DFT-r2SCAN predicts that RuGa (C2/m) has a bandwidth of hyperbolic dispersion of 0.00 eV and a mean interband ε″ (800–2500 nm) of 42.
DFT-r2SCAN predicts that CaY2Cu2Al7 (R-3m) has a bandwidth of hyperbolic dispersion of 0.00 eV and a mean interband ε″ (800–2500 nm) of 31.
DFT-r2SCAN predicts that Au4InSn2Bi (I4/mmm) has a bandwidth of hyperbolic dispersion of 0.00 eV and a mean interband ε″ (800–2500 nm) of 47.
DFT-r2SCAN predicts that Y2MgPd3Ge4 (P-4m2) has a bandwidth of hyperbolic dispersion of 0.00 eV and a mean interband ε″ (800–2500 nm) of 32.
DFT-r2SCAN gives BaMg2Ga4Al (R-3m) a bandwidth of hyperbolic dispersion of 0.00 eV and a mean interband ε″ (800–2500 nm) of 62.
DFT-r2SCAN predicts that Hf2Cu2Ga (P4/mbm) has a bandwidth of hyperbolic dispersion of 0.00 eV and a mean interband ε″ (800–2500 nm) of 36.
DFT-r2SCAN gives Mg7Zn3 (P63mc) a bandwidth of hyperbolic dispersion of 0.00 eV and a mean interband ε″ (800–2500 nm) of 85.
DFT-r2SCAN predicts that Au6GaSi (P-1) has a bandwidth of hyperbolic dispersion of 0.00 eV and a mean interband ε″ (800–2500 nm) of 60.